Calculated properties

[HSE06] As5BrHo6 [C2/m] (remark: 4f levels left out): calculated band gap = 0.0 eV
[r2SCAN+rVV10] CrVO4-type indium(III) phosphate [Cmcm]: enthalpy of formation = -2.3 eV/atom